DFT results

[ωB97X-D3(BJ)] gaseous TiF4(SMe2), name: (dimethyl sulfide)tetrafluorotitanium: smallest titanium–fluorine internuclear separation (central atom to ligand) = 1.760 Å, longest Ti(center)–F(ligand) distance = 1.770 Å, titanium–sulfur distance = 2.673 Å, smallest angle subtended at titanium by two bonded fluorine atoms = 99 °, θ_max(F–Ti–F) = 120 °, minimum F-Ti-S angle = 80 °
[ωB97X-D3(BJ)] gaseous TiF3(NMe2), name: (dimethylamido)trifluorotitanium: smallest titanium–fluorine internuclear separation (central atom to ligand) = 1.762 Å, longest Ti(center)–F(ligand) distance = 1.775 Å, titanium–nitrogen distance = 1.833 Å, smallest angle subtended at titanium by two bonded fluorine atoms = 107 °, θ_max(F–Ti–F) = 113 °, minimum F-Ti-N angle = 107 °
[PBE0-D3(BJ)] gaseous TiF4(CO): shortest center-to-ligand Ti-F distance = 1.739 Å, r_max(Ti–F), central atom to ligand = 1.751 Å, Ti-L bond length (L bound through C) = 2.732 Å, intrinsic atomic orbital charge on the central Ti = 1.75 e, q_Bader(Ti), central atom = 2.48 e